compound & symmetry & theory & remark & maximum zone-center phonon frequency (no LO-TO splitting) [cm^-1] \\
\hline
Na$_{2}$Pb$_{2}$O$_{3}$ & R32, #155 & r2SCAN meta-GGA & without LO-TO splitting & 577 \\